Simulation summary

## freestanding HfO2 membrane with (001) faces and 6 cation layers, derived from the tetragonal P42/nmc polymorph, indexed on a 3.6 × 3.6 × 5.2 Å cell, at -3% biaxial strain, bare
PBEsol on r²SCAN+rVV10 geometries results
remark: not checked against measurements; it may have no barrier to the lower form; only metastable
E_surf (mean of both faces, relative to the equally strained crystal): 1.34 J m-2
energy above the unstrained bulk P21/c phase: 586.5 meV per cation
abs. face-to-face vacuum-level offset: 0.00 eV

## monoclinic ZrO2 (P2_1/c), substitutional F on the O site paired with substitutional Mg on the Zr site (FO–MgZr), charge 0, spin 1/2, on the O site with 3 Zr at a mean 2.09 Å, about C1 symmetry, nucleus: Zr with 7 O at 2.05 to 2.25 Å, 2.25 Å from the atom with the most spin
r²SCAN on HSE06 geometries results
remark: this charge is never the stable one; the isotropic part is numerically unsure by about 3 MHz; the isotropic part lacks core polarization; in a test radical the isotropic part was over 25% off the all-electron value
⁹¹Zr Fermi contact term A_iso: 9.63 MHz

## 4H-SiC (P6_3mc), substitutional Ta on the C site (TaC), 4H polytype, quasi-cubic (k) C site, charge +3, Ta relaxed off the site, like an interstitial beside a vacancy, no free-carrier scattering, averaged over directions
PBEsol (partly with r²SCAN force constants) + T-matrix and Boltzmann transport results
remark: the same calculation in r2SCAN missed its lab check on dopants that give free carriers; the defect's scattering is probably a little low; from a small supercell, whose images affect the defect strongly
defect density required to reduce the lattice thermal conductivity by 10% at 300 K: 5.6e+17 per cm³
defect density required to reduce the lattice thermal conductivity by 50% at 300 K: 1.2e+19 per cm³

## reaction 2 Ni(EtCp)2(g) + 3/2 [AlCl3]2(g) + 5/2 H2(g) → Ni2Al3(s) + 4 cyclo[C(CHCH3)CHCHCHCH](g) + 9 HCl(g)
r²SCAN+rVV10//rev-vdW-DF2 results
remark: this method missed its lab check, putting depositions too far uphill
electronic contribution to the reaction energy: 12.50 eV
ΔrG at 200 °C, pi = 1 bar for every gas: 6.99 eV
ΔrG at 300 °C, pi = 1 bar for every gas: 5.98 eV
ΔrG at 400 °C, pi = 1 bar for every gas: 4.96 eV

## cubic hafnium nitride (HfN) (Fm-3m), Pd impurity, rich limits set by the pure elements or spontaneous vacancies, ignoring other compounds
RPBE on r²SCAN geometries results
remark: not checked against measurements
equilibrium interstitial diffusion activation energy Q in the Hf-rich limit, measured from its lowest-energy site: 6.35 eV
equilibrium interstitial diffusion activation energy Q in the N-rich limit, measured from its lowest-energy site: 7.12 eV

## SiO2(101) surface (α-cristobalite) bearing 4.9 OH/nm² as single silanols, reaction O-W(NtBu)2(NMe2)* + OH → O-W(NtBu)2(OH)* + NMe2 (ligand's substitution by a radical; following O-H* + W(NtBu)2(NMe2)2 → O-W(NtBu)2(NMe2)* + HNMe2; the grafted W is bonded to one O of the surface), 1.63 nm² cell
transition-state theory on rev-vdW-DF2//r²SCAN+rVV10 results
remark: not checked against measurements; depends on whether the radical takes a hydrogen bond; the products lie above the transition state; the surface has already gained unpaired spins
log10 of the rate constant in s⁻¹ from the adsorbed state at 100 °C: 8.0
log10 of the rate constant in s⁻¹ from the adsorbed state at 200 °C: 9.2
log10 of the rate constant in s⁻¹ from the adsorbed state at 300 °C: 10.0
log10 of the rate constant in s⁻¹ from the adsorbed state at 400 °C: 10.6

## the reaction WOF4* → WOF3* + F* on Si-terminated tetragonal WSi2(112) precovered with 14.5 F per nm², 1.24 nm² cell
r²SCAN+rVV10//rev-vdW-DF2 results
remark: the same calculation in rev-vdW-DF2 missed its lab check on clean surfaces' barriers; the layer has a lower arrangement that the search missed; the surface itself rearranges; the layer rearranges into a higher form than its reference, and a lower one may exist; may include a further rebuilding of the surface
energy of the activated complex relative to the reactant in the gas phase: 1.33 eV

## ordered Hf0.5Zr0.5O2 (Pc), substitutional Sc on the Hf site paired with substitutional Y on the Zr site (ScHf–YZr), polar orthorhombic phase, Hf and Zr in alternate (001) planes, charge -1, spin 1/2, about C1 symmetry, nucleus: Y with 8 O at 2.15 to 3.07 Å, part of the defect, 2.37 Å from the atom with the most spin
HSE06 results
remark: this charge is never the stable one; the isotropic part lacks core polarization
⁸⁹Y principal hyperfine coupling constant (smallest in magnitude): 0.96 MHz
⁸⁹Y hyperfine A-tensor eigenvalue of second-largest magnitude: 2.42 MHz
largest-magnitude principal value of the ⁸⁹Y hyperfine tensor: 2.59 MHz